DFT results

Task: estimate the HISS + one-dimensional multiphonon theory with HSE06 coupling result for Lu on the Hf site adjacent to a vacancy on the O sublattice in baddeleyite-type HfO₂ (on the O site with 3 Hf neighbours at a mean 2.08 Å, net spin 1 μB at charge 0 and 0 μB at charge -1) (remark: such values missed their lab check badly, and real capture can be far faster).
Answer: direct nonradiative multiphonon electron capture cross section at T = 300 K, initial charge state 0 1.9e-16 cm²

Task: estimate the HSE06 + one-dimensional multiphonon theory result for F on the O site adjacent to a vacancy on the O sublattice in α-Al₂O₃ [R-3c, rhombohedral] (net spin 0 μB at charge +1 and 1 μB at charge 0, in a metastable form at charge +1) (remark: such values missed their lab check badly, and real capture can be far faster).
Answer: direct nonradiative multiphonon electron capture cross section at T = 300 K, initial charge state +1 2.6e-14 cm², direct nonradiative multiphonon electron capture cross section at T = 150 K, initial charge state +1 5.7e-14 cm², direct nonradiative multiphonon electron capture cross section at T = 450 K, initial charge state +1 1.6e-14 cm², electron trapping coefficient at 300 K via direct multiphonon emission, trap charge state +1 prior to capture 5e-07 cm³/s and local Arrhenius activation energy of the electron-capture cross-section σn at about 300 K, trap charge +1 before capture -0.03 eV

Q: What does HISS + one-dimensional multiphonon theory with HSE06 coupling give for Na on the Al site in AlN (net spin 3 μB at charge +1 and 2 μB at charge 0) (remark: the spin is unsure; from an extrapolated curve; depends on where the coupling is taken; such values missed their lab check badly, and real capture can be far faster)?
A: The direct nonradiative multiphonon hole capture cross section at T = 300 K, initial charge state 0 is 5.3e-16 cm².

Task: estimate the HISS + one-dimensional multiphonon theory with HSE06 coupling result for Hg on Mg's site in MgO [Fm-3m] (net spin 2 μB at charge +2 and 1 μB at charge +1) (remark: other routes probably dominate; depends on where the coupling is taken; such values missed their lab check badly, and real capture can be far faster).
Answer: direct nonradiative multiphonon hole capture cross section at T = 300 K, initial charge state +1 2.9e-21 cm²

Q: What does HSE06 + one-dimensional multiphonon theory give for Al on the Zn site adjacent to Li on the Zn site in ZnGaInO₄ [P2/m, monoclinic] (with its cations ordered, net spin 1 μB at charge +1 and 0 μB at charge 0) (remark: other routes probably dominate; such values missed their lab check badly, and real capture can be far faster)?
A: The direct nonradiative multiphonon electron capture cross section at T = 300 K, initial charge state +1 is 1.4e-20 cm², the direct nonradiative multiphonon electron capture cross section at T = 150 K, initial charge state +1 is 1.1e-21 cm², the direct nonradiative multiphonon electron capture cross section at T = 450 K, initial charge state +1 is 1.2e-19 cm², the electron trapping coefficient at 300 K via direct multiphonon emission, trap charge state +1 prior to capture is 3.3e-13 cm³/s and the local Arrhenius activation energy of the electron-capture cross-section σn at about 300 K, trap charge +1 before capture is 0.13 eV.

Q: What does DD-r2SCAN + one-dimensional multiphonon theory with HSE06 coupling give for Pd on the Zr site in monoclinic ZrO₂ (net spin 2 μB at charge +2 and 1 μB at charge +1, in a metastable form at charge +2) (remark: the same atoms are lower as another defect; the host also self-traps holes; from an extrapolated curve; such values missed their lab check badly, and real capture can be far faster)?
A: The direct nonradiative multiphonon hole capture cross section at T = 300 K, initial charge state +1 is 1e-16 cm².

Q: What does HISS + one-dimensional multiphonon theory with HSE06 coupling give for La on the Ca site in CaF₂ [Fm-3m, cubic] (net spin 0 μB at charge -1 and 1 μB at charge -2) (remark: a lower electronic state was found; such values missed their lab check badly, and real capture can be far faster)?
A: The direct nonradiative multiphonon electron capture cross section at T = 300 K, initial charge state -1 is 1.3e-23 cm².

Task: estimate the HSE06 + one-dimensional multiphonon theory result for a C-on-Si antisite adjacent to P on the Si site in 4H-SiC (on the quasi-cubic site of Si and the quasi-cubic site of Si, net spin 1 μB at charge 0 and 0 μB at charge -1) (remark: one charge is never the lowest (negative U); such values missed their lab check badly, and real capture can be far faster).
Answer: direct nonradiative multiphonon electron capture cross section at T = 300 K, initial charge state 0 1.9e-15 cm², direct nonradiative multiphonon electron capture cross section at T = 150 K, initial charge state 0 2.2e-15 cm², direct nonradiative multiphonon electron capture cross section at T = 450 K, initial charge state 0 1.9e-15 cm², electron trapping coefficient at 300 K via direct multiphonon emission, trap charge state 0 prior to capture 3.8e-08 cm³/s and local Arrhenius activation energy of the electron-capture cross-section σn at about 300 K, trap charge 0 before capture 0.00 eV

Task: estimate the HSE06 + one-dimensional multiphonon theory result for substitutional B adjacent to substitutional N in Ge (net spin 2 μB at charge -2 and 1 μB at charge -3) (remark: one charge is never the lowest (negative U); the spin is unsure; a lower electronic state was found; it has rearranged away from the named sites; the pair isn't bound at some charges; from an extrapolated curve; other routes probably dominate; depends on where the coupling is taken; such values missed their lab check badly, and real capture can be far faster).
Answer: direct nonradiative multiphonon hole capture cross section at T = 300 K, initial charge state -3 1.3e-18 cm², direct nonradiative multiphonon hole capture cross section at T = 150 K, initial charge state -3 1.5e-20 cm², direct nonradiative multiphonon hole capture cross section at T = 450 K, initial charge state -3 1.2e-17 cm², hole capture coefficient Cp at 300 K by direct multiphonon capture, initial charge state -3 2.5e-11 cm³/s and activation energy of the hole capture cross section near 300 K for charge state -3 0.16 eV

Q: What does HSE06 + one-dimensional multiphonon theory give for Pb on the Cd site in CdTe (net spin 1 μB at charge +1 and 0 μB at charge 0) (remark: other routes probably dominate; such values missed their lab check badly, and real capture can be far faster)?
A: The direct nonradiative multiphonon electron capture cross section at T = 300 K, initial charge state +1 is 1.2e-22 cm², the direct nonradiative multiphonon electron capture cross section at T = 450 K, initial charge state +1 is 4.6e-20 cm², the electron trapping coefficient at 300 K via direct multiphonon emission, trap charge state +1 prior to capture is 4.6e-15 cm³/s and the local Arrhenius activation energy of the electron-capture cross-section σn at about 300 K, trap charge +1 before capture is 0.42 eV.

Q: What does DD-r2SCAN + one-dimensional multiphonon theory with HSE06 coupling give for Zn on the Y site in cubic Y₂O₃ [Ia-3, cubic] (on the Y site with 6 O neighbours at a mean 2.28 Å, net spin 1 μB at charge 0 and 0 μB at charge -1) (remark: the same atoms are lower as another defect; the host also self-traps holes; from an extrapolated curve; such values missed their lab check badly, and real capture can be far faster)?
A: The direct nonradiative multiphonon hole capture cross section at T = 300 K, initial charge state -1 is 2.5e-15 cm².

Q: What does HISS + one-dimensional multiphonon theory with HSE06 coupling give for Ta on Hf's site in HfZrO4 [Pc] (net spin 0 μB at charge +1 and 1 μB at charge 0) (remark: near or past the s-wave limit, so it only shows fast capture; such values missed their lab check badly, and real capture can be far faster)?
A: The direct nonradiative multiphonon electron capture cross section at T = 300 K, initial charge state +1 is 1.2e-13 cm².

Q: What does DD-r2SCAN + one-dimensional multiphonon theory with HSE06 coupling give for N on the O site adjacent to a H interstitial in c-In₂O₃ (net spin 1 μB at charge +3 and 0 μB at charge +2, in a metastable form at charge +2) (remark: it has rearranged away from the named sites; one charge is never the lowest (negative U); the pair isn't bound at some charges; from an extrapolated curve; other routes probably dominate; such values missed their lab check badly, and real capture can be far faster)?
A: The direct nonradiative multiphonon electron capture cross section at T = 300 K, initial charge state +3 is 9e-15 cm².

Task: estimate the DD-r2SCAN + one-dimensional multiphonon theory with HSE06 coupling result for Co on the B site in c-BN (net spin 2 μB at charge 0 and 3 μB at charge -1) (remark: from an extrapolated curve; other routes probably dominate; such values missed their lab check badly, and real capture can be far faster).
Answer: direct nonradiative multiphonon hole capture cross section at T = 300 K, initial charge state -1 3.6e-20 cm²

Task: estimate the r2SCAN + one-dimensional multiphonon theory with HSE06 coupling result for Bi on Si's site next to interstitial Cl in diamond cubic Si [Fd-3m] (net spin 1 μB at charge +1 and 0 μB at charge 0) (remark: it has rearranged away from the named sites; one charge is never the lowest (negative U); the pair isn't bound at some charges; such values missed their lab check badly, and real capture can be far faster).
Answer: direct nonradiative multiphonon hole capture cross section at T = 300 K, initial charge state 0 3e-16 cm²

Task: estimate the DD-r2SCAN + one-dimensional multiphonon theory with HSE06 coupling result for Fe on the Ti site in anatase TiO₂ [I4₁/amd, tetragonal] (net spin 5 μB at charge -1 and 4 μB at charge -2) (remark: from an extrapolated curve; such values missed their lab check badly, and real capture can be far faster).
Answer: direct nonradiative multiphonon electron capture cross section at T = 300 K, initial charge state -1 6.7e-16 cm²

Q: What does HISS + one-dimensional multiphonon theory with HSE06 coupling give for Mg on the Sn site in rutile SnO₂ (net spin 3 μB at charge +1 and 2 μB at charge 0) (remark: the same atoms are lower as another defect; the spin is unsure; from an extrapolated curve; other routes probably dominate; such values missed their lab check badly, and real capture can be far faster)?
A: The direct nonradiative multiphonon electron capture cross section at T = 300 K, initial charge state +1 is 1.4e-21 cm².

Task: estimate the r2SCAN + one-dimensional multiphonon theory with HSE06 coupling result for a vacancy on the Ti sublattice in antiferrodistortive TiSrO₃ (net spin 1 μB at charge -1 and 0 μB at charge -2, in a metastable form at charge -1) (remark: one charge is never the lowest (negative U); one charge would lose its carrier to a band; depends on the cell's size; may include a distortion of the host itself; such values missed their lab check badly, and real capture can be far faster).
Answer: direct nonradiative multiphonon electron capture cross section at T = 300 K, initial charge state -1 1.9e-18 cm²

Q: What does HSE06 + one-dimensional multiphonon theory give for a H interstitial in cubic BAs [F-43m, cubic] (net spin 0 μB at charge +1 and 1 μB at charge 0) (remark: other routes probably dominate; such values missed their lab check badly, and real capture can be far faster)?
A: The direct nonradiative multiphonon hole capture cross section at T = 300 K, initial charge state 0 is 2.5e-20 cm², the direct nonradiative multiphonon hole capture cross section at T = 150 K, initial charge state 0 is 3.8e-21 cm², the direct nonradiative multiphonon hole capture cross section at T = 450 K, initial charge state 0 is 1.3e-19 cm², the hole capture coefficient Cp at 300 K by direct multiphonon capture, initial charge state 0 is 4.3e-13 cm³/s and the activation energy of the hole capture cross section near 300 K for charge state 0 is 0.10 eV.

Q: What does DD-r2SCAN + one-dimensional multiphonon theory with HSE06 coupling give for C on the Si site adjacent to Ti on the Si site in beta-Si₃N₄ (net spin 1 μB at charge -1 and 0 μB at charge -2, in a metastable form at charge -1) (remark: the spin is unsure; a lower electronic state was found; depends on where the coupling is taken; such values missed their lab check badly, and real capture can be far faster)?
A: The direct nonradiative multiphonon electron capture cross section at T = 300 K, initial charge state -1 is 5.4e-22 cm².

Task: estimate the HSE06 + one-dimensional multiphonon theory result for Ga on As's site next to a vacancy of As in zinc-blende GaAs [F-43m] (net spin 1 μB at charge 0 and 0 μB at charge -1, in a metastable form at charge -1) (remark: from an extrapolated curve; other routes probably dominate; such values missed their lab check badly, and real capture can be far faster).
Answer: direct nonradiative multiphonon hole capture cross section at T = 300 K, initial charge state -1 2.6e-16 cm², direct nonradiative multiphonon hole capture cross section at T = 150 K, initial charge state -1 8.6e-18 cm², direct nonradiative multiphonon hole capture cross section at T = 450 K, initial charge state -1 1.2e-15 cm², hole capture coefficient Cp at 300 K by direct multiphonon capture, initial charge state -1 4e-09 cm³/s and activation energy of the hole capture cross section near 300 K for charge state -1 0.12 eV

Task: estimate the r2SCAN + one-dimensional multiphonon theory with HSE06 coupling result for a B interstitial in low quartz (SiO₂) (net spin 1 μB at charge +2 and 0 μB at charge +1, in a metastable form at charge +1) (remark: one charge is never the lowest (negative U); one vibration describes it poorly; the repulsion is overstated; such values missed their lab check badly, and real capture can be far faster).
Answer: direct nonradiative multiphonon hole capture cross section at T = 300 K, initial charge state +1 2.1e-24 cm²

Task: estimate the r2SCAN + one-dimensional multiphonon theory with HSE06 coupling result for N on the O site in cubic Sc₂O₃ (net spin 2 μB at charge +3 and 1 μB at charge +2) (remark: one charge is never the lowest (negative U); the repulsion is overstated; such values missed their lab check badly, and real capture can be far faster).
Answer: direct nonradiative multiphonon hole capture cross section at T = 300 K, initial charge state +2 1.5e-21 cm²

Task: estimate the r2SCAN + one-dimensional multiphonon theory with HSE06 coupling result for a H interstitial in GaP (net spin 0 μB at charge +1 and 1 μB at charge 0, in a metastable form at charge +1) (remark: one charge is never the lowest (negative U); other routes probably dominate; such values missed their lab check badly, and real capture can be far faster).
Answer: direct nonradiative multiphonon hole capture cross section at T = 300 K, initial charge state 0 2.5e-18 cm²

Q: What does HSE06 + one-dimensional multiphonon theory give for Li on the Ga site adjacent to Zn on the Ga site in GaN (net spin 2 μB at charge -1 and 1 μB at charge -2) (remark: the pair isn't bound at some charges; from an extrapolated curve; near or past the s-wave limit, so it only shows fast capture; such values missed their lab check badly, and real capture can be far faster)?
A: The direct nonradiative multiphonon hole capture cross section at T = 300 K, initial charge state -2 is 1.3e-13 cm², the direct nonradiative multiphonon hole capture cross section at T = 150 K, initial charge state -2 is 1.8e-13 cm², the direct nonradiative multiphonon hole capture cross section at T = 450 K, initial charge state -2 is 1.3e-13 cm², the hole capture coefficient Cp at 300 K by direct multiphonon capture, initial charge state -2 is 1.3e-06 cm³/s and the activation energy of the hole capture cross section near 300 K for charge state -2 is 0.00 eV.

Task: estimate the r2SCAN + one-dimensional multiphonon theory with HSE06 coupling result for C on La's site in hexagonal La2O3 [P-3m1] (net spin 3 μB at charge +4 and 2 μB at charge +3, in a metastable form at charge +3) (remark: it has rearranged away from the named sites; the same atoms are lower as another defect; the spin is unsure; one charge would lose its carrier to a band; the host also self-traps holes; from an extrapolated curve; the repulsion is overstated; such values missed their lab check badly, and real capture can be far faster).
Answer: direct nonradiative multiphonon hole capture cross section at T = 300 K, initial charge state +3 1.4e-24 cm²

Q: What does HSE06 + one-dimensional multiphonon theory give for Zn on Ge's site in rutile GeO2 [P42/mnm] (net spin 1 μB at charge -1 and 0 μB at charge -2) (remark: from an extrapolated curve; other routes probably dominate; such values missed their lab check badly, and real capture can be far faster)?
A: The direct nonradiative multiphonon hole capture cross section at T = 300 K, initial charge state -2 is 4.3e-22 cm², the direct nonradiative multiphonon hole capture cross section at T = 150 K, initial charge state -2 is 8.1e-22 cm², the direct nonradiative multiphonon hole capture cross section at T = 450 K, initial charge state -2 is 3.1e-22 cm², the hole capture coefficient Cp at 300 K by direct multiphonon capture, initial charge state -2 is 4.4e-15 cm³/s and the activation energy of the hole capture cross section near 300 K for charge state -2 is -0.02 eV.

Q: What does DD-r2SCAN + one-dimensional multiphonon theory with HSE06 coupling give for Tc on the Zn site in ZnO (net spin 3 μB at charge +2 and 4 μB at charge +1, in a metastable form at charge +2) (remark: near or past the s-wave limit, so it only shows fast capture; such values missed their lab check badly, and real capture can be far faster)?
A: The direct nonradiative multiphonon electron capture cross section at T = 300 K, initial charge state +2 is 2.5e-13 cm².

Task: estimate the DD-r2SCAN + one-dimensional multiphonon theory with HSE06 coupling result for substitutional Be adjacent to a H interstitial in cubic diamond (C) (net spin 1 μB at charge 0 and 0 μB at charge -1) (remark: from an extrapolated curve; other routes probably dominate; such values missed their lab check badly, and real capture can be far faster).
Answer: direct nonradiative multiphonon hole capture cross section at T = 300 K, initial charge state -1 2.1e-14 cm²

Q: What does r2SCAN + one-dimensional multiphonon theory with HSE06 coupling give for Co on the Ga site in beta-Ga₂O₃ (on the Ga site with 6 O neighbours at a mean 2.00 Å, net spin 0 μB at charge 0 and 1 μB at charge -1, in a metastable form at charge -1) (remark: the spin is unsure; a lower electronic state was found; a real capture probably passes through an excited state; the host also self-traps holes; other routes probably dominate; such values missed their lab check badly, and real capture can be far faster)?
A: The direct nonradiative multiphonon hole capture cross section at T = 300 K, initial charge state -1 is 8.2e-21 cm².